Calculated properties

At the DFT-r2SCAN level, Ba$_2$ZrTaO$_6$ in Fm$\bar{3}$m shows a mean atomic volume of 14.3 A^3/atom. According to DFT-HSE06, ordered Ga$_{1.5}$Al$_{0.5}$NP in Amm2 has a mean atomic volume of 15.3 A^3/atom.